Computed values

Calculations on GePtO<sub>4</sub> [Cmmm] with DFT-PBEsol yield a min. optical phonon freq. at Γ (imag. as negative) of -82.28 cm^-1.
With DFT-PBEsol, we obtain for In6NP2As3 [P3m1] an E<sub>f</sub> of -0.1 eV per atom.
Calculations on Pd4Au [Immm] (+0.5% biaxial strain in the (010) plane) with EAM (force field) yield a min. optical phonon freq. at Γ (imag. as negative) of 60.14 cm^-1.
Calculations on SrSiTeO<sub>6</sub> [P-6c2] with r2SCAN+D3(BJ)-ATM yield an E<sub>f</sub> of -2.3 eV per atom.